Calculations on MoOCl3* + Zn* → MoOCl2* + ZnCl* on Mo(110) with optB88-vdW//rev-vdW-DF2 (remark: the same calculation in rev-vdW-DF2 missed its lab check; only an estimate, as no saddle converged) yield an activation barrier from the separately adsorbed reactants of 0.67 eV.
Calculations on InCl3-adsorbed α-quartz SiO2 (0001) surface, 9.7 geminal silanol groups/nm² (not dissociated, surface concentration 0.70E14 cm-2) with HSE06-D3//r2SCAN+rVV10 (remark: the same calculation in r2SCAN+rVV10 missed its lab check; counts from the monomer, though the vapour can be largely dimers) yield an adsorption energy (negative if bound) of -1.30 eV.
With ωB97X-D3(BJ), we obtain for gaseous SnCl2Br (name: bromodichlorotin) a Sn-Cl distance (center to ligand) of 2.317 Å, a Sn-Br distance of 2.458 Å, a Br-Sn-Cl angle of 108 degrees and a Cl-Sn-Cl angle of 106 degrees.
With ωB97M-V//ωB97X-D3(BJ), we obtain for the gas-phase dissociation AsH2(OMe)⁺ → AsH2 + OCH3⁺ (rearranged) (remark: not checked against measurements) a dissociation energy at 0 K of 0.78 eV.